First-principles data

Compound & System & Method & Remark & Defect formation energy E^f[X^q] for q = -1 [eV] \\
\hline
interstitial F in amorphous In2O3 & at a site where it rests at charge -1 as a fluoride ion, with F bonded to In at 2.21 Å, In at 2.34 Å, Fermi level at the conduction band minimum, against ½F2 & HSE06 (relaxed in HSE06) & a learned potential made the glass; not checked against measurements; one site in one model & -2.59 \\